Simulation summary

A defect pair of a C substitutional on O and a Fe substitutional on Ga (CO–FeGa) in β-Ga2O3 (space group C2/m, monoclinic) (charge +1, spin 2, on the Ga site with 6 O at a mean 2.00 Å and the O site with 3 Ga at a mean 1.87 Å, about Cs symmetry, nucleus: Fe with 5 O at 1.93 to 2.10 Å and 1 C at 2.09 Å, part of the defect and with the most spin) was studied in PBEsol on HSE06 geometries (remark: transition-metal guests' couplings missed their lab check; may be spin-contaminated; the orbital term is left out, and may be large), where its isotropic hyperfine constant a of iron-57 equals -18.0 MHz and its axial component T of the ⁵⁷Fe hyperfine tensor (A∥ = a_iso + 2T) equals -3.87 MHz.